Calculated properties

r²SCAN+rVV10 gives the reaction Si-C + CH3OH → Si-OCH3 + H-C of one molecule with one Si-C bond in organosilicate glass (SiCOH) with CH2 as a quarter of its bridges (modelled as Si32C16O48H32) (at one 1.85 Å bond picked as typical, with the attacked Si bonded to 2 O and 2 C, and the leaving C to 2 H and 2 Si at angles of 109°, 109° and 110° to the bond, in the product) (remark: the glass is a bond-switching model) a Si–C distance (attacked atom to leaving atom) of 3.40 Å, a d(Si–O) between the attacked atom and the O from the molecule of 1.62 Å, an interatomic distance between the reacting molecule's O and the migrating H of 2.03 Å and a distance between the leaving C and the transferred H of 1.08 Å.

r²SCAN+rVV10 predicts that the reaction Si-C + CH3OH → Si-OCH3 + H-C of one molecule with one Si-C bond in amorphous silicon oxycarbide with 9% C and no H (modelled as Si42C10O64) (at one 1.97 Å bond picked for a low product, with the attacked Si bonded to 3 O and 1 C, and the leaving C to 4 Si at angles of 100°, 110° and 111° to the bond, in the product) (remark: the glass is a bond-switching model) has a Si–C distance (attacked atom to leaving atom) of 4.49 Å, a d(Si–O) between the attacked atom and the O from the molecule of 1.61 Å, an interatomic distance between the reacting molecule's O and the migrating H of 5.81 Å and a distance between the leaving C and the transferred H of 1.10 Å.

r²SCAN+rVV10 gives the reaction Si-C + HCl → Si-Cl + H-C of one molecule with one Si-C bond in a-SiOCN containing 11 at.% H (Si₄₀O₄₀N₁₈C₁₀H₁₄ cell) (at one 1.98 Å bond picked for a low transition state, with the attacked Si bonded to 3 O and 1 C, and the leaving C to 2 H and 2 Si at angles of 101°, 102° and 140° to the bond, in the product) (remark: the glass is a bond-switching model) a Si–C distance (attacked atom to leaving atom) of 4.65 Å, a d(Si–Cl) between the attacked atom and the Cl from the molecule of 2.02 Å, an interatomic distance between the reacting molecule's Cl and the migrating H of 3.07 Å and a distance between the leaving C and the transferred H of 1.10 Å.

r²SCAN+rVV10 gives the reaction Si-CH3 + HBr → Si-Br + CH4 of one molecule with one Si-CH3 bond in organosilicate glass (SiCOH) with one methyl group to three Si (modelled as Si30C10O55H30) (at one 1.83 Å bond picked as typical, with the attacked Si bonded to 3 O and 1 C, and the leaving C to 3 H and 1 Si at angles of 109°, 111° and 112° to the bond, with the molecule beside it, before it reacts) (remark: the glass is a bond-switching model) a Si–C distance (attacked atom to leaving atom) of 1.83 Å, a d(Si–Br) between the attacked atom and the Br from the molecule of 4.64 Å, an interatomic distance between the reacting molecule's Br and the migrating H of 1.43 Å and a distance between the leaving C and the transferred H of 4.02 Å.